equimolar monolayer of CH3, hydrogen and iodine on the silicon (111) surface under a strain of −1.5% by DFT-PBEsol (remark: counted from the hydrogen-terminated face) -> surface stress increment -0.0606 N/m
two-thirds Cl-terminated, one-third H-terminated Si(111) surface held at −3% strain by LDA (remark: counted from the hydrogen-terminated face) -> surface stress increment 0.0680 N/m
SH/Si(111) by DFT-PBEsol (remark: counted from the hydrogen-terminated face) -> surface stress increment -0.0129 N/m
(111) face of diamond with SH groups on one third of the sites and hydrogen on the rest by DFT-PBEsol (remark: counted from the hydrogen-terminated face) -> surface stress increment -0.978 N/m
⅓ CN + ⅓ H + ⅓ SiH3 on the C face of 3C-SiC(111) at +2.6% strain by DFT-PBEsol (remark: counted from the hydrogen-terminated face) -> surface stress increment -0.722 N/m
⅔ CH3 + ⅓ SiH3 on Si(111) at +1.2% strain by LDA (remark: counted from the hydrogen-terminated face) -> surface stress increment -0.158 N/m
CN/N-modified Si(111) (θ_CN = 2/3, θ_N = 1/3) by DFT-PBEsol (remark: counted from the hydrogen-terminated face) -> surface stress increment 5.87 N/m
⅔ Cl + ⅓ H on Ge(111) at +1% strain by LDA (remark: counted from the hydrogen-terminated face) -> surface stress increment -0.260 N/m